DFT results

r2SCAN+rVV10 run on dried amorphous SiO2, with strained, exposed Si and 1.4 free OH per nm², N atom (in C9H24N3Zr; bonded to 2 C and Zr; N-C 1.44 to 1.45 Å, N-Zr 2.04 Å) of reacted Zr(NEtMe)4 (split into C9H24N3Zr (on O and Si) and C3H8N (on Si)), coverage 0.69 per nm² (remark: one small patch, and a learned potential made the glass; the surface is metastable, as it has a lower form; other products may be lower) finished: height along the surface normal, measured from the adsorbate-free slab's topmost heavy atom = 2.5 Å
r2SCAN+rVV10 run on HfO2(-111) (monoclinic, hydroxylated, 2.3 terminal OH nm⁻² + 2.3 bridging OH nm⁻²), Cl atom (in Cl3MoO; bonded to Mo, and to Hf of the surface; Cl-Mo 2.56 Å, Cl-surface Hf 2.62 Å) of the adsorbed product of the step O-H* + MoOCl4 → O-MoOCl3* + HCl, surface concentration Γ = 0.76 nm⁻² (remark: the product may have lower forms) finished: height along the surface normal, measured from the adsorbate-free slab's topmost heavy atom = 1.1 Å